With r2SCAN on HSE06 geometries, we obtain for the Mo_i defect in wurtzite GaN (space group #186) (charge +2, spin 1, about Cs symmetry, nucleus: Ga with 4 N at 1.83 to 2.06 Å and 1 Mo at 2.43 Å, 2.43 Å from the atom with the most spin, mean of 2 alike) (remark: the isotropic part lacks core polarization; in a test radical the isotropic part was over 25% off the all-electron value) an isotropic ⁶⁹Ga hyperfine coupling a of -28.8 MHz and an axial ⁶⁹Ga hyperfine coupling b (A∥ = a + 2b) of 4.53 MHz.